{"formula": "MnPd6Cu2", "sg": "C2/m", "xc": "r2SCAN", "density of states at the Fermi level [per eV per atom]": 0.61}
{"formula": "CoPt3", "sg": "I4/mmm, #139", "xc": "r2SCAN", "shear modulus G [GPa]": 92.8, "modulus of elasticity in tension [GPa]": 247, "Poisson coefficient": 0.33, "crystal density [g/cm^3]": 18.5, "bulk modulus [GPa]": 243, "A^U": 0.43}
{"formula": "RbMgFeF6", "sg": "Imma", "xc": "r²SCAN+U", "conduction-band density-of-states effective mass [m0]": 40, "effective density of states in the conduction band at 300 K [cm⁻³]": 6.3e+21, "energy offset of the next same-spin conduction band [eV]": 0.03, "hole effective mass mp* [m0]": 30, "mh* (DOS) [m0]": 22, "effective density of states at the valence band edge at 300 K [cm⁻³]": 2.5e+21}
{"formula": "NaSrPd4", "sg": "F-43m, #216", "xc": "r2SCAN", "density of states at the Fermi level [per eV per atom]": 0.42}
{"formula": "Sc2HfPd3Ge3", "sg": "Amm2", "xc": "r2SCAN", "stiffness matrix element C11 [GPa]": 189, "stiffness matrix element C12 [GPa]": 126, "stiffness matrix element C13 [GPa]": 119, "stiffness matrix element C22 [GPa]": 200, "stiffness matrix element C23 [GPa]": 93.9, "stiffness matrix element C33 [GPa]": 208}
{"formula": "Li2SnBr4", "sg": "C2/m, #12", "xc": "r²SCAN+rVV10", "energy above the convex hull [meV per atom]": 47, "cohesive energy per atom [eV per atom]": 3.11, "crystal density [g/cm^3]": 3.91, "ΔHf (incl. SOC) [eV per atom]": -1.295}
{"formula": "NaAlAsH", "sg": "P63mc, #186", "xc": "r2SCAN", "electron effective mass in the ab plane [m0]": 0.29, "me*[001] [m0]": 0.62}
{"formula": "Co2Pd6Cu", "sg": "Fmmm, #69", "xc": "r2SCAN", "formation energy per atom [eV per atom]": -0.04}